Calculated properties

PdCu2Zn3 in P4/mmm by PET-OMat-S (machine-learned potential) → volume per atom 13.5 Å^3/atom
HfPd4Zn5 (110) surface in P4/mmm, 6.5 Å film by PBEsol → theoretical band gap E_g 0.00 eV
ZnNbF6 in R-3 by PBEsol (remark: doubtful: the average over energy may be far from the value at the Fermi level itself, and can even change the other way) → DOS within ~0.4 eV of E_F 0.999 states/eV per atom
SrYCuSeTe2 in Cmcm by HSE06 → theoretical band gap E_g 1.38 eV
Au3GeSb (100) surface in P-1, 8.5 Å film by HSEsol → DOS within ~0.2 eV of E_F 0.279 states/eV per atom
Pd3AuSn2Sb6 (0001) surface in R-3, 3.8 Å film by r²SCAN+SOC → work function Φ 4.69 eV
Pd9Au2Zn in P4/mmm, Co substituting for Pd (site 1 of 4), 1 in 18 by r2SCAN → substitutional energy 0.15 eV
Ru4Bi7Pb in Cm by PET-MAD-S 1.6 (machine-learned potential) (remark: doubtful: the cell and its end members may not have kept one structure) → ΔE_mix vs. Pnnm RuBi2 and Pnnm RuPb2 7.271 meV per atom
IrAl3 in P63/mmc, (0001) surface, 15.5 Å film by HSE06 → work function Φ 3.66 eV
Zr3SiO8 in I-42m, F(O) center (4-fold site), 1 in 32 by PBE0 → theoretical maximum gap around the Fermi energy 4.630 eV, theoretical HOMO-LUMO gap 1.677 eV, net spin magnetization integrated over the cell 1 μB, largest local magnetic moment (spin contribution) 0.481 μB
HoIn3 (111) surface in Pm-3m, 5.3 Å film by r2SCAN → surface energy per unit area 0.74 J/m2
Na5PuO6 in C2/m, V(O)^0 center (site 1 of 2), 36-atom cell by DD-r²SCANH → theoretical HOMO-LUMO gap 3.190 eV, net spin magnetization integrated over the cell 5 μB, largest local magnetic moment (spin contribution) 2.676 μB
Au2Cu3 in P4/m, Pt(Au) center, 1 in 12 by r²SCAN+rVV10 (remark: doubtful: it includes the strain energy of another functional's geometry) → substitutional energy -0.44 eV
FrCrN2 in Fd-3m, Ta(Cr) center, 1 in 8 by r²SCAN+rVV10 → DOS within ~0.4 eV of E_F 0.401 states/eV per atom
Ba2WO5 in Pnma, Cu(W) center, 1 in 4 by r2SCAN → net spin magnetization integrated over the cell 1 μB, largest local magnetic moment (spin contribution) 0.627 μB
Ca5Ir3S9O3 in P-62m by PBEsol → volume per atom 19.5 Å^3/atom